V2N3 [P-3m1] was studied in DFT-PBEsol, where its density of states within about 0.4 eV of the Fermi energy equals 0.462 states/eV per atom.
NiCuAl3 [P3m1, #156] was studied in DFT-PBE, where its density of states within about 0.4 eV of the Fermi energy equals 0.209 states/eV per atom.
Within DFT-PBE, La2Ni4Zn3Ge3 [P6/mmm, #191] is found to have a density of states within about 0.4 eV of the Fermi energy of 0.541 states/eV per atom.
Within DFT-PBEsol, manganese at the iron position (next to 4 Co, 4 Ni and 4 Pt) in Fe2Co3PtNi2 [Pmmm, #47] (12.5% Mn) is found to have a density of states within about 0.4 eV of the Fermi energy of 0.963 states/eV per atom, a spin polarization around the Fermi energy of -33.17 %, a cell spin magnetic moment of 47.78 μ_B and a maximum site-projected spin moment of 3.025 μ_B.
Within DFT-PBEsol, Ir3Co5 [Fmm2] (under -3.6% of biaxial strain in the (100) plane ({11-20} on the underlying hexagonal axes)) is found to have a density of states within about 0.4 eV of the Fermi energy of 1.181 states/eV per atom, a spin polarization around the Fermi energy of -7.32 % and a maximum site-projected spin moment of 1.437 μ_B.
Within DFT-PBEsol, antimony at the tantalum position in TiTaO4 [Cmmm, #65] (under -1% of biaxial strain in the (100) plane ({110} on the underlying tetragonal axes), 1 in 4) (remark: doubtful) is found to have a density of states within about 0.4 eV of the Fermi energy of 0.325 states/eV per atom, a spin polarization around the Fermi energy of 8.47 %, a cell spin magnetic moment of 0.368 μ_B and a maximum site-projected spin moment of 0.103 μ_B.
Within DFT-PBEsol, MnP-type NiGe is found to have a density of states within about 0.4 eV of the Fermi energy of 0.299 states/eV per atom.
Hafnium at the niobium position (site 1 of 2) in TiNb2N3 [Cmcm, #63] (25% Hf) was studied in DFT-PBEsol, where its density of states within about 0.4 eV of the Fermi energy equals 0.403 states/eV per atom.